compound, case, theory, remark, result
"N in bcc Mo at the Σ = 3 symmetric tilt boundary, GB plane (112), rotation axis [1-10]", "optimal segregation site, A = 0.73 nm² per solute atom", r²SCAN, -, shortest N-Mo distance from the solute 2.02 Å; net Bader charge of the N solute -1.55 e; Voronoi volume of the N solute 9.2 Å^3
N at the coincidence interface of Mo(110) with Ta-terminated WC-type TaN(0001), "most stable site, one solute atom per 1.05 nm², matched at 15:14 surface cells, rotated by 0.4°, TaN strained by 1.4% and -0.7%", r²SCAN, "an idealized interface, with no sites tried inside the TaN", shortest N-Mo distance from the solute 2.06 Å; shortest N-Ta distance from the solute 2.09 Å; net Bader charge of the N solute -1.73 e; Voronoi volume of the N solute 9.6 Å^3